Simulation summary

r²SCAN gives La3Cu2O4Se2 in I4/mmm a ρ_calc of 6.30 g/cm^3, a ΔE vs. competing phases of 26 meV atom⁻¹, a cohesive energy of 5.77 eV/atom and a density of states at the Fermi energy of 0.36 per eV per atom.